{"formula": "amorphous InGaZnO4", "case": "O atom (bonded to 1 In, 1 Ga and 2 Zn; to 1 In, 1 Ga and 1 Zn without the defect; 2.56 Å from the defect) at an O vacancy (charge +2; the missing O was bonded to 1 In and 3 Zn; nearest metals Zn at 2.0 Å, Zn at 2.1 Å, In at 2.3 Å, Zn at 2.6 Å and In at 3.2 Å)", "xc": "r2SCAN meta-GGA", "remark": "such values missed their lab check; a learned potential made the glass", "¹⁷O quadrupolar coupling constant C_Q [MHz]": 2.62, "quadrupolar asymmetry parameter η_Q": 0.89}